Computed values

[DFT (LDA)] wolframite-type zinc molybdate: lowest zone-centre optic mode frequency (negative when imaginary) = 108.8 cm-1
[WC] cubic Sr2AuP in Fm-3m (remark: without LO-TO splitting): highest phonon wavenumber at q = 0 (without LO–TO splitting) = 165 cm-1
[rVV10] rhombohedral Mo2TiTe6 in R-3, with the lattice vectors of Hf2TiTe6: mean density of states in a window of roughly ±0.2 eV centred on EF = 0.789 states/eV per atom, spin polarisation near the Fermi level = 30.00 %, largest atomic spin magnetic moment = 1.717 μ_B
[r2SCAN+SOC] orthorhombic NbW3 in Immm, 8 GPa: volume = 15.9 Å3/atom
[GW (G0W0@HSE06)] tetragonal lanthanum silver oxysulfide (LaAgOS) in P4/nmm: computed band gap = 2.56 eV
[r2SCAN+rVV10] orthorhombic CaLaNi in Cmcm: formation energy = -0.16 eV per atom
[r2SCAN+rVV10] trigonal NbWGeC3 in P3m1: formation energy = 0.36 eV per atom
[r2SCAN+rVV10] tetragonal NaTlS in P4/nmm, with the lattice vectors of AgTlS: average nearest-neighbor distance = 2.860 Å, ⟨d⟩ from the Na site to its 8 NNs = 2.818 Å
[SevenNet-l3i5 (machine-learned potential)] trigonal lithium hexafluoroplumbate (Li2PbF6) in P-31m: Hill-averaged shear modulus GH = 27.75 GPa, Young's modulus E in the Hill approximation = 69.97 GPa, elastic constant C11 = 78.74 GPa, elastic constant C12 = 28.03 GPa, elastic constant C13 = 34.05 GPa, elastic constant C33 = 90.97 GPa
[TASK] tetragonal Cd3Zn2Te5 in I-4m2: hole effective mass (harmonic mean over directions) = 0.281 m_0
[DFT (r2SCAN)] InGa3Sb2As2 in Amm2 (remark: without LO-TO splitting): highest phonon wavenumber at q = 0 (without LO–TO splitting) = 233 cm-1
[DFT (PBEsol)] tetragonal Ga2NAs in P-4m2, [110], [001] shear strain component = +3%: strain energy = 3.019 meV/atom, shearing stress (τ) = 1.976 GPa
[G0W0+BSE] monoclinic zirconium titanate (ZrTiO4) in C2, (001) biaxial strain, ε = +1.5%: exciton binding energy (lowest direct state) = 0.783 eV, excitation energy of the lowest-lying bright excitonic state = 4.121 eV, n at 589 nm including e–h interaction = 2.268 [experimental value: ZrTiO4 (Pbcn): refractive index 2.2 (film, at 500 nm)]
[DFT (r2SCAN)] orthorhombic Ta2NbWRu2 in Cmmm (remark: without LO-TO splitting): highest phonon wavenumber at q = 0 (without LO–TO splitting) = 239 cm-1
[PET-OMAD-S (machine-learned potential)] InGa3P2Sb2 in P-4m2: elastic constant C44 = 29.54 GPa, VRH Poisson's ratio = 0.316, HV (empirical estimate) = 3.769 GPa, longitudinal wave velocity of the polycrystalline aggregate = 4.236 km s⁻¹, transverse sound velocity vt of the polycrystalline aggregate = 2.198 km s⁻¹, Debye temperature (elastic) = 249.6 K
[revTPSS] tetragonal HfSnO4 in I41/amd: formation energy = -2.35 eV per atom